First-principles data

Q: What does HSE06 on r²SCAN geometries give for an O atom (bonded to 1 In, 2 Ga and 1 Zn; 2.53 Å from the defect) at an O vacancy (charge 0; the missing O was bonded to 1 In, 1 Ga and 2 Zn; nearest metals Ga at 1.5 Å, In at 1.9 Å, Zn at 2.4 Å, Zn at 2.5 Å and Zn at 3.6 Å) in amorphous InGaZnO4 of low density (5.24 g/cm³) (remark: such values missed their lab check; a learned potential made the glass)?
A: The ¹⁷O QCC (C_Q) is -3.67 MHz.